Calculated properties

- tantalum oxide Ta2O5 (space group Pmmn, no. 59), (010) slab, 13.1 Å thick layer: PBEsol (remark: doubtful: it includes the strain energy of another functional's geometry) surface energy γ 0.85 J m⁻²
- wurtzite MgTe, (10-10) slab, 8.0 Å thick layer: PET-OMAD-S (machine-learned potential) surface energy γ 0.30 J m⁻²